{"compound": "O-site Cl dopant in a-InGaZnO4", "system": "O site, original bond lengths 1.91 Å (Zn) and 2.16, 2.16, 2.29 Å (In)", "method": "HSE06 (relaxed in HSE06)", "remark": "a learned potential made the glass; not checked against measurements; one site in one model", "V_O filling energy per ½Cl2 (charge 0 vacant, +1 occupied, εF at the CBM, negative if energy is released) [eV]": -0.95, "V_O filling energy per ½Cl2 (charge +2 vacant, +1 occupied, εF at the CBM, negative if energy is released) [eV]": -1.92}